First-principles data

Task: estimate the MACE-MPA-0 (machine-learned potential) result for GaInS2Se [Cm, #8] (biaxial ε∥ = +1.5%, (001) plane).
Answer: volume 27.0 Å³ per atom

Task: estimate the HSE06 result for AlAg2MgBa [Imm2, #44].
Answer: volume 25.7 Å³ per atom

Q: What does PBEsol give for CsYW2O8 [P-3m1]?
A: The calculated smallest direct gap is 4.680 eV.

Task: estimate the SCAN+rVV10 result for CoLuC2 [Amm2, #38].
Answer: volume 11.1 Å³ per atom

Task: estimate the HSE03 result for Au4V [I4/mmm, #139] (+3% (001) biaxial strain, out-of-plane dimension fixed).
Answer: density of states within about 0.2 eV of the Fermi level 0.505 states/eV per atom, energy relative to the unstrained cell 28.71 meV/atom and mean in-plane stress, positive in tension 8.321 GPa

Task: estimate the r²SCAN result for GaLuB2O6 [R-3, #148].
Answer: lowest optical phonon at the zone centre (negative if imaginary) 136.1 cm⁻¹, mean lattice thermal conductivity at 300 K 10.35 W/(m K), lattice thermal conductivity across the c axis at 300 K 10.49 W/(m K), lattice thermal conductivity along the c axis at 300 K 10.06 W/(m K) and mean lattice thermal conductivity at 300 K with a single isotope of each element 10.47 W/(m K)

Task: estimate the r²SCAN result for KRbSb2S4 [C2, #5].
Answer: volume 31.6 Å³ per atom

Q: What does r²SCAN give for wurtzite magnesium telluride (shear strain of +1.5% between the [11-20] and [1-100] directions)?
A: The energy relative to the unstrained cell is 0.307 meV/atom and the shear stress is 0.193 GPa.

Q: What does PBEsol give for Na2RbCsBrCl3 [Cm, #8]?
A: The elastic Debye temperature is 178.8 K.

Task: estimate the PBEsol result for AlMo2C [R-3m, #166].
Answer: elastic constant C44 -10.89 GPa

Q: What does PET-OMat-S (machine-learned potential) give for BeCdGe2Bi4 [I-4, #82]?
A: The shear modulus (Hill average) is 15.47 GPa, the Young's modulus (Hill average) is 40.91 GPa, the elastic constant C11 is 49.98 GPa, the elastic constant C12 is 32.76 GPa, the elastic constant C13 is 31.56 GPa and the elastic constant C33 is 53.76 GPa.

Q: What does r²SCAN give for aluminum tantalate [P2/c, #13] (in the AlVO4 lattice) (remark: without LO-TO splitting)?
A: The highest zone-center phonon is 983 cm⁻¹.

Q: What does PBEsol give for SnIn2S [I-42d, #122]?
A: The lowest optical phonon at the zone centre (negative if imaginary) is 36.76 cm⁻¹.

Task: estimate the PBEsol result for TiV4O8 [C2/m, #12] (remark: not the ground state).
Answer: magnetic moment 0.56 μB per atom

Task: estimate the PBEsol+D3(BJ) result for Li2CsAs [R-3m, #166].
Answer: hole mass (harmonic mean over directions) 0.336 m_e, shear modulus (Hill average) 18.11 GPa, Young's modulus (Hill average) 43.37 GPa, elastic constant C11 75.64 GPa and elastic constant C12 10.24 GPa

Task: estimate the LDA result for cadmium indium sulfide [I-42m, #121].
Answer: calculated smallest direct gap 1.134 eV
Measurements on CdIn2S4 (spinel, Fd-3m) find a smallest direct gap of 2.62 eV (300 K, allowed transition, optical).